Calculated properties

When MoCr3O8 in #10 is calculated with DFT-PBE (remark: doubtful: it includes the strain energy of another functional's geometry), the E_form is -1.9 eV atom⁻¹.
When HS in #225 is calculated with DFT (LDA), the E_form is 0.8 eV atom⁻¹.
When ordered AsTa0.5Nb0.5O4 in #6 is calculated with optB88-vdW (remark: doubtful: it includes the strain energy of another functional's geometry), the E_form is -2.2 eV atom⁻¹.
When ordered Au2PbP1.5Sb0.5 in #8 is calculated with DFT-PBE (remark: doubtful: it includes the strain energy of another functional's geometry), the E_form is 0.0 eV atom⁻¹.
We ran DFT (LDA) on RuNbO4 in Cmmm (remark: doubtful: it includes the strain energy of another functional's geometry) and found that its E_form is -2.2 eV atom⁻¹.
When AlB3N2Sb2 in #160 is calculated with MACE-MPA-0 (machine-learned potential) (remark: doubtful: it relaxed to a cell whose proportions differ from the given one's by over 8%), the E_form is 0.2 eV atom⁻¹.
When NbTi3Si4 in #6 is calculated with DFT-PBE, the E_form is -0.7 eV atom⁻¹.
When orthorhombic zinc tin nitride in #33 is calculated with PET-OMAD-S (machine-learned potential), the E_form is -0.1 eV atom⁻¹.
We ran DFT-PBEsol on Li2NbSbO6 in #146 and found that its E_form is -2.1 eV atom⁻¹.
When Cs2SrV4O12 in P4/mmm is calculated with PBE+U, the E_form is -2.6 eV atom⁻¹.
When Al4Se3S in P3m1 is calculated with DFT (LDA) (remark: doubtful: it includes the strain energy of another functional's geometry), the E_form is -0.8 eV atom⁻¹.
When ordered AlTe0.5Se0.5 in #160 is calculated with PBE+D3(BJ), the E_form is -0.4 eV atom⁻¹.
We ran MACE-MPA-0 (machine-learned potential) on TiTaAlC in P-3m1 (P-3m1 order with 17% unlike pairs) and found that its E_form is -0.7 eV atom⁻¹.
When GdAgZrO4 in Pbcm is calculated with PBE+U, the E_form is -3.1 eV atom⁻¹.
When Mg4Zn3O7 in #166 (ordered, space group R-3m, 43% unlike pairs) is calculated with DFT-PBE, the E_form is -2.1 eV atom⁻¹.
When GaGe11 in Cm is calculated with DFT (LDA), the E_form is 0.2 eV atom⁻¹.